A (11-20) film of Ni2Ga2Al (about 8 Å thick (on the ordered crystal's own axes)) was studied in GGA-PBEsol, where its a equals 4.828 Å, its unit-cell parameter b equals 6.944 Å, its average nearest-neighbour interatomic distance equals 2.385 Å and its separation of the outermost nuclei along the surface normal equals 6.134 Å.
the CdZn2S2Te(11-20) surface [P3m1] (8.1 Å thick) was studied in WC, where its conduction band minimum below the vacuum level equals 3.68 eV.
Within vdW-DF3-opt1, the CuBiS2(100) surface [Fdd2] (9.5 Å thick) is found to have a conduction band minimum below the vacuum level of 3.92 eV.
Within GGA-PBEsol, MnCo5 [P4/mmm] (remark: doubtful) is found to have a speed of sound (shear waves, polycrystal) of 3.724 km/s and a Debye temperature from elastic constants of 567.7 K.
Ge substituting for Cd in stannite Cu2CdSnS4 [I-42m] (1 in 4) was studied in mBEEF, where its energy of substitution equals 1.84 eV.
Within HSE, CdTiAlGa [Pmm2] is found to have a theoretical E_gap of 0.00 eV.
S at the O position (S_O) (6-fold site) in Ca6SnO8 [Fm-3m] (substitution level 1/16) was studied in r²SCAN, where its a equals 9.702 Å, its ⟨d_NN⟩ (dopant site, 6-fold coordination) equals 2.566 Å and its per-atom volume change ΔV/V_0 equals 4.877 %.
Fe2Ga2S5 [P63/mmc] was studied in r²SCAN (remark: not the ground state), where its net spin moment equals 0.89 Bohr magnetons per atom.